DFT results

Calculations on the barium zinc silver germanide BaZn<sub>2</sub>AgGe in I4mm with vdW-DF-C09 (remark: doubtful: it includes the strain energy of another functional's geometry) yield an energy of formation of -0.3 eV per atom.
Calculations on the platinum gold arsenide Pt<sub>6</sub>AuAs in Fm-3m with WC (remark: doubtful: it includes the strain energy of another functional's geometry) yield an energy of formation of 0.0 eV per atom.
With optB88-vdW, we obtain for the strontium iridium platinum germanide Sr<sub>2</sub>IrPtGe<sub>6</sub> in Amm2 an energy of formation of -0.5 eV per atom.
With DFT (PBEsol), we obtain for Ni2In in Fd-3m an energy of formation of 0.0 eV per atom.